Computed values

NaCuClI (space group P3m1) | DFT (r2SCAN) (remark: doubtful) | directionally averaged hole effective mass (harmonic mean): 0.721 mₑ
Ge4SeSTe2 (space group Pm), 1 + 1 superlattice | rev-vdW-DF2 (remark: doubtful: the gap is so narrow that the bands may be inverted) | directionally averaged hole effective mass (harmonic mean): 0.347 mₑ
BaSrLa₂N₂O₂ (space group R3m), 1 + 1 superlattice | DFT (r2SCAN) | directionally averaged hole effective mass (harmonic mean): 1.629 mₑ
Na₂SrSeS (space group P3̄m1), 4 + 4 superlattice | DFT (PBEsol) | directionally averaged hole effective mass (harmonic mean): 0.778 mₑ
Sr₃MgSe₂S₂ (space group P4mm), 4 + 4 superlattice | GLLB-SC | directionally averaged hole effective mass (harmonic mean): 0.697 mₑ
InAl₂GaP₂Sb₂ (space group P1) | DFT (r2SCAN) | directionally averaged hole effective mass (harmonic mean): 0.211 mₑ
hexagonal lanthanum sesquioxide | DFT (PBEsol) (remark: doubtful) | directionally averaged hole effective mass (harmonic mean): 1.557 mₑ
potassium aluminum indium antimonide K₂AlInSb₂ (space group Cm), 1 + 1 superlattice | hybrid DFT (HSE06) | directionally averaged hole effective mass (harmonic mean): 0.463 mₑ
indium monophosphide (InP) (space group P4₂/mnm) | SCAN+rVV10 | directionally averaged hole effective mass (harmonic mean): 0.219 mₑ [measured: InP (F-43m): hole mass 0.64 m_e (weighted average)]
AgAl2S3Br (space group Cm) | AM05 | directionally averaged hole effective mass (harmonic mean): 1.444 mₑ
NaCuMnTeSe (space group P3m1), 1 + 1 superlattice | DFT (r2SCAN) | directionally averaged hole effective mass (harmonic mean): 0.323 mₑ | maximum spin magnetic moment on a single atom: 4.341 μB
strontium magnesium oxide SrMgO₄ (space group C2) | DFT (r2SCAN) | directionally averaged hole effective mass (harmonic mean): 1.832 mₑ
AgGa₃P₂Se₂ (space group P4̄m2) | HLE16 (remark: doubtful) | directionally averaged hole effective mass (harmonic mean): 0.496 mₑ
Cu₄TiGeSe₃S₃ (space group Cm), 1 + 1 superlattice | DFT (r2SCAN) (remark: doubtful: the gap is so narrow that the bands may be inverted) | directionally averaged hole effective mass (harmonic mean): 1.396 mₑ
LiCuAl₂Se₂S₂ (space group P4̄), 2 + 2 superlattice | DFT (r2SCAN) (remark: doubtful) | directionally averaged hole effective mass (harmonic mean): 1.381 mₑ
barium magnesium bismuth hydride BaMgBiH (space group P4/nmm) | hybrid DFT (HSE06) | directionally averaged hole effective mass (harmonic mean): 0.274 mₑ